Simulation summary

CoNi2Pt3 (space group C2/m); HSE06 (remark: doubtful: it includes the strain energy of another functional's geometry); enthalpy of formation: -0.35 eV atom⁻¹
InGeS3 (space group P-31m); MS0 (remark: doubtful: it includes the strain energy of another functional's geometry); enthalpy of formation: -0.47 eV atom⁻¹
GdPdSb (space group P63mc); MACE-MPA-0 (machine-learned potential); enthalpy of formation: -1.09 eV atom⁻¹
Al4AsInPSb3 (space group Cm); r2SCAN; enthalpy of formation: -0.36 eV atom⁻¹
O8SnTiZr2 (space group Pmma); HSE06; enthalpy of formation: -2.96 eV atom⁻¹
Sc2Zr2Se3S3 (space group Pm); SCAN (remark: doubtful: it includes the strain energy of another functional's geometry); enthalpy of formation: -1.82 eV atom⁻¹
GaO3Sc (space group C2/c); HSE06; enthalpy of formation: -2.86 eV atom⁻¹
Sr2Ag2ZrSe5 (space group C2/m); BLYP (remark: doubtful: it includes the strain energy of another functional's geometry); enthalpy of formation: -1.34 eV atom⁻¹
La4YCu5 (space group P4/mmm); PBEsol; enthalpy of formation: -0.10 eV atom⁻¹
CdSb2SnSr (space group Cmc21); HSE06 (remark: doubtful: it includes the strain energy of another functional's geometry); enthalpy of formation: -0.47 eV atom⁻¹
ReSe4Zr (space group C2/m); r2SCAN (remark: doubtful: it includes the strain energy of another functional's geometry); enthalpy of formation: -0.85 eV atom⁻¹
InGa3AsBiSb2 (space group Fmm2); r2SCAN; enthalpy of formation: -0.19 eV atom⁻¹